* thermal ALD of Rh on Rh(211) from Rh(EtCp)(cod), then O3, then H2, doses: 10 Pa for 2 s then 100 Pa for 10 s then 100 Pa for 10 s, with 5 s purges, cod: 1,5-cyclooctadiene: a mean-field microkinetic model on r2SCAN+rVV10//rev-vdW-DF2 (worse than guessing on published processes) (remark: this model missed its lab check; every site acts as a step edge in the model; the precursor already loosens a ligand as it lands; the model has no sink for the precursor's carbon, so any that stays limits growth; saturation is unsure, as dense layers rebuild the surface; the slab's lower magnetic state isn't used; no growth of Rh; that may be false, as this functional puts deposition too far uphill; not yet steady) net Rh growth per cycle at 100 °C 0.012 atoms/nm²